Zn4Ga5Al2 (C2/m) | PET-OMat-S (machine-learned potential) | formation energy from the elements: 0.04 eV/atom
InAlNSb (P3m1), (11-20) facet, thickness t = 7.8 Å | r2SCAN+D3(BJ) | CBM depth below vacuum: 4.61 eV
Rb2PdH4 (I4/mmm), (100) facet, thickness t = 15.0 Å | GGA-PBEsol | ionization energy: 4.66 eV
Sn2CN2O (Pccn), P_O, substituted fraction x = 1/8 | r²SCAN | substitutional energy: 5.18 eV
Sc4In3AlN8 (Pm) | HLE16 | calculated max. energy gap near E_F: 1.441 eV | calculated highest occupied to lowest unoccupied eigenvalue gap: 1.441 eV
ScHfZn2, (110) film, about 9 Å thick, with Y for the outermost Hf | r²SCAN | density of states N(E) averaged over approximately E_F ± 0.2 eV: 0.968 states/eV per atom
Cu4GaTe5 (R3m) | OFR2 (remark: doubtful: it includes the strain energy of another functional's geometry) | formation energy from the elements: -0.12 eV/atom
InBi3Te4 (I4/mmm), (100) surface, 6.4 Å film | HSE03 (remark: doubtful: it includes the strain energy of another functional's geometry) | E_surf: 0.20 J/m^2
Ru2CoNiAl4 (P4/mmm), V_Ru^0 (site 2 of 2), relative to the pure elements, supercell of 32 atoms | GGA-PBEsol | E_f: 1.41 eV
Rb3NaMo2O8 (P-3m1), Ta_Mo, substituted fraction x = 1/6 | rVV10 | net magnetic moment of the simulation cell (spin only): 1 μ_B | maximum atom-resolved spin moment: 0.312 μ_B
WPt6Zn (P4/mmm), neutral He interstitial, 32-atom cell, from the pure elements | r2SCAN+SOC (remark: doubtful: it includes the strain energy of another functional's geometry) | E_f: 4.41 eV
GaAl3P2Sb2 (Cm), Ge_Sb (site 2 of 2), substituted fraction x = 1/12 | r2SCAN+rVV10+SOC | substitutional energy: 0.70 eV
La2AgP2O (C2/m), (110) facet, thickness t = 4.0 Å | GGA-PBEsol | E_surf: 0.86 J/m^2
BaCrS2 (P4/nmm), (001) facet, thickness t = 9.0 Å | GGA-PBEsol | density of states N(E) averaged over approximately E_F ± 0.2 eV: 0.178 states/eV per atom | spin polarisation in the vicinity of the Fermi level: 37.60 % | maximum atom-resolved spin moment: 3.156 μ_B
Cd2Mn3O8 (C2/m), (110) facet, thickness t = 10.0 Å | HISS (remark: not the ground state) | CBM depth below vacuum: 4.31 eV
Sc4Au2CuGa (R-3m) | HSE | calculated electronic band gap: 0.00 eV
Ba2CaRuO6 (Fm-3m) | r²SCAN (remark: not the ground state) | formation energy from the elements: -2.43 eV/atom
La3Ag3Zn8 (C2/m), V_La^0 (site 2 of 2), supercell of 28 atoms | optPBE-vdW | density of states N(E) averaged over approximately E_F ± 0.4 eV: 0.593 states/eV per atom
InGaPSb (Pmm2), (100) facet, thickness t = 18.9 Å | HSE | calculated electronic band gap: 0.87 eV
Sr2TeBr2 (P-3m1), V_Br^0, supercell of 30 atoms | TASK | net magnetic moment of the simulation cell (spin only): 1.013 μ_B | maximum atom-resolved spin moment: 0.042 μ_B
KLaS2 (R-3m), (11-20) facet, thickness t = 10.6 Å | r2SCAN+D3(BJ)-ATM | E_surf: 0.84 J/m^2
LuCo2Ge2 (I4/mmm), In_Ge, substituted fraction x = 1/10 | GGA-PBEsol | substitutional energy: 1.85 eV
AgGeAsO5 (C2/c), V_As^0, relative to the pure elements, supercell of 32 atoms | r²SCAN (remark: doubtful) | E_f: 7.93 eV
Y3GaSe6 (Cmc21) | GGA-PBEsol | mean atomic volume: 25.2 A^3/atom
PtPd4Bi, (010) film, thickness: approx. 8 Å, indexing: ordered cell, substitution: Au for outermost Pd | HSE | calculated electronic band gap: 0.00 eV
PdNi7Ge2Si6 (Pm), Ge_Ni^0 (next to 2 Ni, 2 Pd and 6 Si), relative to the pure elements, supercell of 32 atoms | DFT-LDA (remark: doubtful: it includes the strain energy of another functional's geometry) | E_f: 2.83 eV
ScBi3S6 (P21/m) | r²SCAN | calculated max. energy gap near E_F: 1.246 eV | calculated highest occupied to lowest unoccupied eigenvalue gap: 1.246 eV
zinc-blende LiBr, V_Li^0, supercell of 54 atoms | GGA-PBEsol | net magnetic moment of the simulation cell (spin only): 1 μ_B | maximum atom-resolved spin moment: 0.139 μ_B
ScCoFeGe2 (I-4m2), Ni substituting for Fe, 1 in 5 | BEEF-vdW (remark: doubtful: it includes the strain energy of another functional's geometry) | substitutional energy: -0.58 eV
Ba2CaRuFe2O9 (P-3m1) | GGA-PBEsol | density of states N(E) averaged over approximately E_F ± 0.4 eV: 0.418 states/eV per atom | spin polarisation in the vicinity of the Fermi level: 28.88 % | isotropic shear modulus μ (Hill approximation): 80.41 GPa | aggregate Young's modulus Y (VRH): 207.3 GPa | elastic stiffness constant C11: 289.9 GPa | elastic stiffness constant C12: 105.7 GPa
Ba2MgO3 (C2/c), (001) facet, thickness t = 12.5 Å | r²SCAN | CBM depth below vacuum: 1.09 eV
MgVO2 (C2/m), Y_Mg, substituted fraction x = 1/8 | r²SCAN | net magnetic moment of the simulation cell (spin only): 0.919 μ_B | maximum atom-resolved spin moment: 2.308 μ_B